{"compound": "Al(CH3)3Br(ads) → Al(CH3)2Br(ads) + CH3(ads) on Mo(110)", "method": "r2SCAN+rVV10//rev-vdW-DF2", "remark": "the same calculation in rev-vdW-DF2 missed its lab check; an adsorbate has partly split; a pose with a barely broken bond is lower; the path may rise further; only an estimate, as no saddle converged; a reactant or product has no intact minimum; further bonds break past the saddle", "activation barrier from the adsorbed reactant [eV]": 0.13}